DFT results

According to SevenNet-0 (machine-learned potential), Ba₄HfO₈Pb₂ in I4/mmm (remark: doubtful: the cell and its end members may not have kept one structure) has a mixing enthalpy with respect to Fm3̄m Ba₆HfO₈ and Fm3̄m Pb₆HfO₈ of -11.07 meV atom⁻¹.